At the r²SCAN+rVV10 level, the (111) surface of La3Al (Pm-3m) shows a surface energy σ of 0.9 J m-2.
At the band-to-band tunnelling in the simulated diode, from HSE06-matched PBE bands level, AlGa3As3P (1.25 µm, 1e15 cm⁻³ doping) (remark: an upper limit) shows a log₁₀ tunnelling current density at breakdown of -20 A/cm².
At the r2SCAN level, the (11-20) surface of PtGa (P63/mmc) shows an E_vac − EF of 4.6 eV.
At the r²SCAN+rVV10 level, LaAlN2 (I-42d) shows a cell volume per atom of 14 Å3/atom.
According to our DFT code (PBE), Rh(111) with a lattice strain of −1% (135 °C, 100 Pa) has a lowest energy of exchange with the subsurface layer of 0.00 eV, a ΔE‡(O + H) of 1.08 eV and a log10 of the surface cleaning time in seconds of -0.45.
According to VASP (PBE+U), Pd(100)|MgO|NiO|MgO has a work function Φ of 3.39 eV, an ordering energy E_order of 77.9 meV and a separation work of 0.684 J m-2.
At the VASP (HSE06) level, Ge(111) with mixed F/I/OLi termination (1/3 ML each) under −2% strain shows an ionization energy of 4.74 eV.
According to r²SCAN+rVV10, RbRh2P2 (I4/mmm) has a formation enthalpy of -0.8 eV/atom.
According to HSE06 defect energies in mass action, 4H-SiC with gallium doping of 10^19.4 cm⁻³ for a growth temperature of 1200 °C and an anion share of 1 has a log10 of the hole concentration in cm⁻³ of 17.35 and a solute supersaturation Δμ of 1.09 eV.
At the HSE06 level, K3VMo3O13·2H2O (C2/m) shows a calculated minimum direct energy gap of 4.46 eV.
According to r²SCAN+rVV10, CsNaRu3As3 (P4mm) has a formation enthalpy of -0.4 eV/atom.
According to our DFT code (LDA, rigid bands), Br|Si3|H with 25×10¹² holes per cm² has a Stark-effect gap shift ΔEg of 33 meV and a capacitance-equivalent oxide thickness of 1.45 nm.
At the DFT code (PBEsol) level, SiC: 4H-SiC with 2 N and 1 O added, and 1 C and 1 Si removed, in charge state −1, structure 5f28e2 shows a net change in energy since the start of -1.11 eV.
According to r²SCAN+D4, Mo3S6I2 (P-62m) has a D_calc of 3.91 g/cm^3 and an energy above the convex hull of competing phases of 43 meV atom⁻¹.
According to r²SCAN+rVV10, 1T-ZrS2 (P-3m1) has a magnetization M of 0.0 μB/atom.
According to r2SCAN, HfVCrGa4 (P4/nmm) has a formation enthalpy of -0.3 eV/atom.